bimolecular gas-phase exchange RhH(CO)$_4$ + Ga(CH$_3$)$_3$ → Rh(CH$_3$)(CO)$_4$ + GaH(CH$_3$)$_2$ by PBE0-D3(BJ)//ωB97X-D3(BJ) (remark: not checked against measurements; a far lower saddle may exist) -> enthalpy of activation at 298 K (singlet pathway, from separated reactants) 170.8 kJ mol⁻¹
S$_3$SeZn$_4$ (P$\bar{4}$3m, #215), platinum in an interstitial position, an ordered alloy by HSE06 (remark: a lower state may be missing; spin-orbit coupling matters here, and is left out; less sure for a partly filled d or f shell; a charge may not be stable; the host's gap may be too narrow; this method missed its lab check) -> E(+2/+1) - E$_{VBM}$ 0.70 eV, E$_{CBM}$ - E(+2/+1) 2.33 eV, E(+1/0) - E$_{VBM}$ 0.71 eV, E$_{CBM}$ - E(+1/0) 2.32 eV